Calculated properties

Formula; System; Functional; Remark; Hf 4f7/2 XPS binding energy referred to the vacuum level of the surface before adsorption and calibrated to a single measured peak [eV]
hydroxylated (-111) surface of monoclinic HfO2 with 2.3 terminal and 2.3 bridging OH groups per nm²; "surface Hf atom (bonded to 6 O, and to Cl of the adsorbate; 1.6 Å below the adsorbate-free surface's top heavy atom; one of 3 alike) beside intact adsorbed ZrCl4, coverage 0.76 per nm²"; r2SCAN ΔSCF on r2SCAN+rVV10 geometries; "its lab check passed, but had no case like this; its calibration, in a metal, may not carry over; at best metastable, as a reacted form is lower; a bond of the surface opens; less sure for a transition metal in a compound"; 21.52